Computed values

HSE06 run on AgCu4F8 in C2/m, neutral Cu monovacancy (V(Cu)) (site 1 of 2), 26 atoms per supercell, pure elements as reference (remark: doubtful: it includes the strain energy of another functional's geometry) finished: formation energy = -1.07 eV
LDA run on Sn5Te6 in C2/m, (110) slab, 18.6 Å thick layer (remark: doubtful: it includes the strain energy of another functional's geometry) finished: surface energy = 0.32 J/m2
PBEsol run on Zn2In2GaGe in P1 finished: density = 7.135 g/cm³, mean distance to the nearest neighbour = 2.663 Å, mean distance from Ga to its 4 nearest neighbours = 2.687 Å, mean distance from Ge to its 4 nearest neighbours = 2.648 Å
r2SCAN run on Ag2Cu4Al in R3m finished: density of states within about 0.2 eV of the Fermi level = 0.287 states/eV per atom
B3PW91 run on SbGaTe3 in P-1 finished: theoretical widest gap near the Fermi level = 0.938 eV, theoretical gap between filled and empty levels = 0.938 eV
revTPSS run on TiSnS4 in Imma, (110) slab, 10.0 Å thick layer finished: ionization energy = 6.29 eV
HSE06 run on Ti6CoCu5 in Cmm2, (010) surface, 12.9 Å film finished: theoretical band gap = 0.00 eV
PET-OMAD-S (machine-learned potential) run on ZrNbTe4 in C2/m, neutral Nb monovacancy (V(Nb)), 36 atoms per supercell, pure elements as reference (remark: doubtful: it includes the strain energy of another functional's geometry) finished: formation energy = 2.76 eV